Computed values

Within r2SCAN, for its lowest face, FeB-type YPt (Pnma) is found to have a surface energy of 1.15 J/m² and a work function Φ of 3.39 eV.

Within r2SCAN+rVV10, Mg2Ag6Ga (P4_2/mnm) is found to have an incompressibility of 94 GPa.

Within r2SCAN meta-GGA, AuGaO2 (P6_3/mmc) is found to have an incompressibility of 179 GPa.

Within HSEsol, wurtzite-derived Mg2SbN3 is found to have an enthalpy of formation of -0.5 eV atom⁻¹.

Within r2SCAN meta-GGA, the (11-22) facet of Sc2MnNi3 (P6_3/mmc) is found to have a surface energy σ of 1.9 J/m².

YCuTe2 (P2/m) was studied in r2SCAN meta-GGA, where its enthalpy of formation equals -1.1 eV atom⁻¹.

Fe5Ni2 (I4/mmm) was studied in r2SCAN meta-GGA, where its magnetic moment equals 2.3 Bohr magnetons per atom.

Within r2SCAN meta-GGA, the (201) facet of CeNiRu2B2 (Cmmm) is found to have a r2SCAN molecular adsorption energy of H2O of -0.88 eV.

LaSnBi (Cmcm) was studied in r2SCAN meta-GGA, where its crystallographic density D_x equals 8.17 g/cm^3, its formation energy with respect to competing phases equals 38 meV/atom, its cohesive energy of the solid equals 3.99 eV atom⁻¹ and its total density of states (TDOS) at E_F equals 0.34 per eV per atom.

Fe4Ge (I4/m) was studied in r2SCAN meta-GGA, where its incompressibility equals 154 GPa.

Within HSE06 hybrid DFT, Bi6O8Te (R-3) is found to have a calculated smallest valence-to-conduction band separation at the same k-point of 2.71 eV, a calculated band-gap energy (incl. SOC) of 2.24 eV, a crystallographic density D_x of 7.61 g/cm^3 and a formation energy with respect to competing phases of 26 meV/atom.

Ni_{i} in Nb2O3 (C2/c) was studied in r2SCAN meta-GGA (remark: in a cell of 20 atoms), where its Ni–host binding energy for a single guest atom equals -3.38 eV and its ΔV_rel(Ni_i) equals 10.5 Å^3.